DFT results

compound, space group, theory, bulk modulus B0 [GPa]
In₃GaTe₂Se₂, "Cm, No. 8", PET-OMat-S+D3(BJ) (machine-learned potential), 24
SnGeCSi₉, "Cm, No. 8", PET-OMAD-S (machine-learned potential), 88
Zn₂GeSiN₄, "Pc, No. 7", DFT (PBEsol), 194
In₂Ga₂AsN₃, "Fmm2, No. 42", SevenNet-0 (machine-learned potential), 85